Simulation summary

According to SCAN, ScAl2 [Fd-3m] (on the lattice of YAl2) has a density of states within about 0.2 eV of the Fermi level of 0.591 states/eV per atom.
According to revPBE, IrAl2 [P4/mmm] has a density of states within about 0.2 eV of the Fermi level of 0.315 states/eV per atom and a mean Fermi velocity of 8.613 10⁵ m/s.
At the LDA level, NaPb [P4/mmm] shows a density of states within about 0.2 eV of the Fermi level of 0.443 states/eV per atom.
According to PBEsol, MgLa6Al [P4/mmm] (+3% uniaxial strain along [001]) has a density of states within about 0.2 eV of the Fermi level of 1.323 states/eV per atom, an energy relative to the unstrained cell of 3.606 meV/atom and a uniaxial stress, positive in tension of 1.254 GPa.
According to rSCAN, Sn2AuIn [Fm-3m] (remark: doubtful) has a density of states within about 0.2 eV of the Fermi level of 0.403 states/eV per atom and a mean Fermi velocity of 8.106 10⁵ m/s.
At the vdW-DF-cx level, AuBNI [P3m1] shows a density of states within about 0.2 eV of the Fermi level of 0.264 states/eV per atom and a mean Fermi velocity of 2.352 10⁵ m/s.
At the PBE+D3(BJ) level, Cu2SnP2Cl2 [Fmm2] (-1.2% uniaxial strain along [001]) shows a density of states within about 0.2 eV of the Fermi level of 0.333 states/eV per atom, an energy relative to the unstrained cell of 0.284 meV/atom and a uniaxial stress, positive in tension of -0.185 GPa.
According to LDA, NiAuSn8 [C222] has a density of states within about 0.2 eV of the Fermi level of 0.381 states/eV per atom.
According to PBEsol, Bi-V has a density of states within about 0.2 eV of the Fermi level of 0.643 states/eV per atom and a mean Fermi velocity of 13.76 10⁵ m/s.
According to PW91, WGe2 [I4/mmm] has a density of states within about 0.2 eV of the Fermi level of 0.301 states/eV per atom and a mean Fermi velocity of 4.574 10⁵ m/s.
At the LDA level, AuCu3Sn4 [P2/m] (remark: doubtful: the k-mesh, or the interpolation on it, may be too coarse) shows a density of states within about 0.2 eV of the Fermi level of 0.323 states/eV per atom.
According to r2SCAN, Li2PdAu [Fm-3m] has a density of states within about 0.2 eV of the Fermi level of 0.224 states/eV per atom and a mean Fermi velocity of 10.61 10⁵ m/s.
According to PBE, Si2GeC [Cm] (+2% uniaxial strain along [010]) has a density of states within about 0.2 eV of the Fermi level of 0.164 states/eV per atom.
At the PBE level, Cu2AsCl [P3m1] (-1% biaxial strain in the (0001) plane) shows a density of states within about 0.2 eV of the Fermi level of 0.370 states/eV per atom and a mean Fermi velocity of 4.946 10⁵ m/s.
According to PBEsol, Sn3C2Ge [P3m1] has a density of states within about 0.2 eV of the Fermi level of 0.265 states/eV per atom.
At the r²SCAN+rVV10 level, C15 Laves phase TaV2 shows a density of states within about 0.2 eV of the Fermi level of 1.259 states/eV per atom.
At the LDA (VWN) level, YNiC2 [Amm2] (-3% biaxial strain in the (001) plane) shows a density of states within about 0.2 eV of the Fermi level of 0.373 states/eV per atom and a mean Fermi velocity of 3.249 10⁵ m/s.
According to PBE, L12 NbRh3 has a density of states within about 0.2 eV of the Fermi level of 0.591 states/eV per atom, a mean Fermi velocity of 5.092 10⁵ m/s, a shear modulus (Hill average) of 149.3 GPa, a Young's modulus (Hill average) of 374.4 GPa, an elastic constant C11 of 401.5 GPa and an elastic constant C12 of 179.7 GPa.
At the RPBE+D3 level, Be2Si [Fm-3m] (+1% biaxial strain in the (001) plane) shows a density of states within about 0.2 eV of the Fermi level of 0.133 states/eV per atom, an energy relative to the unstrained cell of 0.754 meV/atom and a mean in-plane stress, positive in tension of 1.041 GPa.
According to PBE, In4PAsSb2 [Cm] (remark: doubtful) has a density of states within about 0.2 eV of the Fermi level of 0.032 states/eV per atom.
At the r2SCAN level, Co2Au2In3Al3 [Pm] (+1.2% biaxial strain in the (001) plane) (remark: doubtful) shows a density of states within about 0.2 eV of the Fermi level of 0.316 states/eV per atom.
According to LAK, WTcO6 [P4/mmm] has a density of states within about 0.2 eV of the Fermi level of 0.205 states/eV per atom.
At the PBE level, fcc Ti shows a density of states within about 0.2 eV of the Fermi level of 1.724 states/eV per atom and an energy relative to the bcc structure of -52.07 meV/atom.
According to rev-vdW-DF2, Ge2InSbTe5 [P3m1] (+1.6% uniaxial strain along [1-100], other dimensions held) has a density of states within about 0.2 eV of the Fermi level of 0.327 states/eV per atom, an energy relative to the unstrained cell of 1.484 meV/atom and a uniaxial stress, positive in tension of 0.942 GPa.
At the PBE level, LaH3 [Fm-3m] shows a density of states within about 0.2 eV of the Fermi level of 0.036 states/eV per atom.
At the PBE level, CoPtGeSi [Pmn2_1] (on the lattice of CoNiGeSi) shows a density of states within about 0.2 eV of the Fermi level of 0.235 states/eV per atom.
According to PBEsol, Ba2ZrRuO6 [Fm-3m] (at 1.5 GPa) has a density of states within about 0.2 eV of the Fermi level of 0.255 states/eV per atom and a largest spin moment on one atom of 1.366 μB.
At the r2SCAN level, NbVN2 [Pmm2] (-0.8% biaxial strain in the (001) plane) shows a density of states within about 0.2 eV of the Fermi level of 0.112 states/eV per atom, an energy relative to the unstrained cell of 2.990 meV/atom and a mean in-plane stress, positive in tension of -6.224 GPa.
According to rSCAN, InAlNSb [R3m] has a density of states within about 0.2 eV of the Fermi level of 0.201 states/eV per atom and a mean Fermi velocity of 4.415 10⁵ m/s.
According to SCAN, Ba2NbTiO6 [P4/mmm] (-1% biaxial strain in the (110) plane) has a density of states within about 0.2 eV of the Fermi level of 0.201 states/eV per atom.
According to MS2, Bi3Cu3Sn2 [Pmm2] has a density of states within about 0.2 eV of the Fermi level of 0.397 states/eV per atom.
At the r²SCAN+rVV10 level, TaSnS3Se [P3m1] shows a density of states within about 0.2 eV of the Fermi level of 0.334 states/eV per atom.